First-principles data

ordered In0.25Ga0.5Al0.25As in #121, neutral As vacancy, supercell size: 32 atoms, reference: pure elements by HSE06 hybrid DFT (remark: doubtful: it includes the strain energy of another functional's geometry) -> energy of formation 3.43 eV
WTiO4 in P21212, (100) surface, 9.3 Å film by HSEsol -> valence band maximum below the vacuum level 6.10 eV
Ta2TiSi5Ge in #5 by DFT (PBEsol) -> mean density of states in a window of roughly ±0.4 eV centred on E_F 0.276 states/eV per atom, alloy formation enthalpy from the C222 parent compounds TiTa2Ge6 and TiTa2Si6 7.829 meV per atom
MnTeMoO6, Cl dopant on an O site (3-fold site) in a sheet, 1 of 24 replaced by HSE06 hybrid DFT (remark: not the ground state; doubtful) -> valence band maximum below the vacuum level 6.21 eV